First-principles data

## polar o-phase (Pca21) ZrO2 (011) film with 8 layers of metal ions and vacuum on both sides, polar axis along c, each face with 3 extra O in peroxide form per 38 Å² surface cell
r²SCAN+rVV10 results
remark: not checked against measurements
mean cation Bader charge in cation layer 1 (counted from the polarization's positive face): 2.61 e
mean cation Bader charge in cation layer 2 (counted from the polarization's positive face): 2.67 e
mean cation Bader charge in cation layer 3 (counted from the polarization's positive face): 2.68 e
mean cation Bader charge in cation layer 4 (counted from the polarization's positive face): 2.68 e
mean cation Bader charge in cation layer 5 (counted from the polarization's positive face): 2.68 e
mean cation Bader charge in cation layer 6 (counted from the polarization's positive face): 2.68 e

## a free-standing (001) film of 6 cation layers cut from monoclinic (P21/c) HfO2, at +3% biaxial strain, bare
r²SCAN+rVV10 results
remark: not checked against measurements
mean cation Bader charge in cation layer 1 (counted from the surface, mean of both faces): 2.59 e
mean cation Bader charge in cation layer 2 (counted from the surface, mean of both faces): 2.64 e
mean cation Bader charge in cation layer 3 (counted from the surface, mean of both faces): 2.65 e

## polar o-phase (Pca21) Hf0.5Zr0.5O2 (100) film with 6 layers of metal ions and vacuum on both sides, polar c axis, alternating Hf and Zr planes, 1 O adsorbed as peroxide on each surface per 26 Å² cell
r²SCAN+rVV10 results
remark: not checked against measurements
mean cation Bader charge in cation layer 1 (counted from the polarization's positive face): 2.61 e
mean cation Bader charge in cation layer 2 (counted from the polarization's positive face): 2.67 e
mean cation Bader charge in cation layer 3 (counted from the polarization's positive face): 2.67 e
mean cation Bader charge in cation layer 4 (counted from the polarization's positive face): 2.67 e
mean cation Bader charge in cation layer 5 (counted from the polarization's positive face): 2.67 e
mean cation Bader charge in cation layer 6 (counted from the polarization's positive face): 2.62 e

## a free-standing (101) film of 6 cation layers cut from anatase (I41/amd) TiO2, 2×1 cell, bare
r²SCAN+rVV10 results
remark: not checked against measurements
mean cation Bader charge in cation layer 1 (counted from the surface, mean of both faces): 2.30 e
mean cation Bader charge in cation layer 2 (counted from the surface, mean of both faces): 2.35 e
mean cation Bader charge in cation layer 3 (counted from the surface, mean of both faces): 2.36 e

## unsupported (-201) thin film of β-phase (C2/m) Ga2O3 with a thickness of 10 cation layers, 12.2 x 3.0 x 5.8 Å reference cell for hkl, uncovered surfaces
r²SCAN+rVV10 results
remark: not checked against measurements
mean cation Bader charge in cation layer 1 (counted from the surface, mean of both faces): 1.93 e
mean cation Bader charge in cation layer 2 (counted from the surface, mean of both faces): 1.93 e
mean cation Bader charge in cation layer 3 (counted from the surface, mean of both faces): 1.95 e
mean cation Bader charge in cation layer 4 (counted from the surface, mean of both faces): 1.95 e
mean cation Bader charge in cation layer 5 (counted from the surface, mean of both faces): 1.96 e